Computed values

compound  symmetry  system  theory  result
Ti3NbW2Al2  I4mm  -  DFT-PBEsol  electronic DOS in a window of about ±0.4 eV centered on the Fermi energy 0.613 states/eV per atom; Hill shear modulus 69.83 GPa; Young's modulus (Voigt–Reuss–Hill average) 183.2 GPa; Γ-point frequency of the computational cell's topmost phonon branch 342.0 1/cm; formation energy referenced to the P4/mmm phases of Ti2WAl and Nb2WAl -16.79 meV atom⁻¹; Hill-averaged Poisson ratio 0.312
triclinic V2Zn3  P-1  -  optB88-vdW  electronic DOS in a window of about ±0.4 eV centered on the Fermi energy 0.703 states/eV per atom; spin polarization near the Fermi level -4.23 %; maximum spin magnetic moment on a single atom 0.239 μ_B
monoclinic Ti3Co6NiPt2  C2/m  -  AM05  electronic DOS in a window of about ±0.4 eV centered on the Fermi energy 0.953 states/eV per atom; spin polarization near the Fermi level -58.80 %; maximum spin magnetic moment on a single atom 1.093 μ_B
hexagonal ordered LaZn0.5Cd1.5  P-6m2  -  DFT-r2SCAN  electronic DOS in a window of about ±0.4 eV centered on the Fermi energy 0.759 states/eV per atom; Γ-point frequency of the computational cell's topmost phonon branch 145.3 1/cm; formation energy referenced to the P6/mmm phases of LaCd2 and LaZn2 21.51 meV atom⁻¹
hexagonal TiAlB4  P6/mmm  superlattice period 1 + 1  DFT (LDA)  electronic DOS in a window of about ±0.4 eV centered on the Fermi energy 0.233 states/eV per atom
orthorhombic V2W  Fmmm  -  BEEF-vdW  electronic DOS in a window of about ±0.4 eV centered on the Fermi energy 1.251 states/eV per atom
Ti6Se5O  P-62m  -  BEEF-vdW  electronic DOS in a window of about ±0.4 eV centered on the Fermi energy 0.395 states/eV per atom
tetragonal Sr3MgAg2  P4/mmm  -  AM05  electronic DOS in a window of about ±0.4 eV centered on the Fermi energy 0.787 states/eV per atom
cubic In4AsN3  Pm-3m  -  DFT-r2SCAN  electronic DOS in a window of about ±0.4 eV centered on the Fermi energy 0.298 states/eV per atom; Γ-point frequency of the computational cell's topmost phonon branch 335.8 1/cm
monoclinic V3Co2Ir  C2/m  -  DFT-HSE06  electronic DOS in a window of about ±0.4 eV centered on the Fermi energy 0.758 states/eV per atom; Γ-point frequency of the computational cell's topmost phonon branch 291.9 1/cm; formation energy referenced to the P4/mmm phases of VIr and VCo -12.05 meV atom⁻¹
hexagonal Al3N2As  P6_3mc  -  mTASK  electronic DOS in a window of about ±0.4 eV centered on the Fermi energy 0.050 states/eV per atom
tetragonal In2BiSb  P4mm  -  DFT (LDA)  electronic DOS in a window of about ±0.4 eV centered on the Fermi energy 0.342 states/eV per atom; formation energy referenced to the P4/nmm phases of InBi and InSb 2.134 meV atom⁻¹